pyrite-type CdS2 (Pa-3, cubic) was studied in DFT (r2SCAN), where its rms displacement along one axis at 0 K (Cd) equals 0.045 Å and its rms displacement along one axis at 0 K (S) equals 0.053 Å.
Within DFT (r2SCAN), NiSi (Pmmn) is found to have a rms displacement along one axis at 0 K (Ni) of 0.041 Å and a rms displacement along one axis at 0 K (Si) of 0.047 Å.
Within DFT (r2SCAN), BaY2Ge3O10 (P21/m) is found to have a rms displacement along one axis at 0 K (Ba) of 0.039 Å, a rms displacement along one axis at 0 K (Y) of 0.036 Å, a rms displacement along one axis at 0 K (Ge) of 0.036 Å and a rms displacement along one axis at 0 K (O) of 0.060 Å.
monoclinic LuY3O6 (C2, monoclinic) was studied in DFT (r2SCAN), where its rms displacement along one axis at 0 K (Lu) equals 0.029 Å, its rms displacement along one axis at 0 K (Y) equals 0.034 Å and its rms displacement along one axis at 0 K (O) equals 0.054 Å.
Within DFT (r2SCAN), M-type lutetium orthotantalate (C2/c, monoclinic) is found to have a rms displacement along one axis at 0 K (Lu) of 0.029 Å, a rms displacement along one axis at 0 K (Ta) of 0.027 Å and a rms displacement along one axis at 0 K (O) of 0.054 Å.
double perovskite Ca2InSbO6 was studied in DFT (r2SCAN), where its rms displacement along one axis at 0 K (Ca) equals 0.048 Å, its rms displacement along one axis at 0 K (In) equals 0.032 Å, its rms displacement along one axis at 0 K (Sb) equals 0.028 Å and its rms displacement along one axis at 0 K (O) equals 0.057 Å.
Within r²SCAN+rVV10, orthorhombic La2ZrSe5 (Pnma, orthorhombic) is found to have a rms displacement along one axis at 0 K (La) of 0.037 Å, a rms displacement along one axis at 0 K (Zr) of 0.038 Å and a rms displacement along one axis at 0 K (Se) of 0.042 Å.
hexagonal titanium digermanide (P6222, hexagonal) was studied in DFT (r2SCAN), where its rms displacement along one axis at 0 K (Ti) equals 0.041 Å and its rms displacement along one axis at 0 K (Ge) equals 0.041 Å.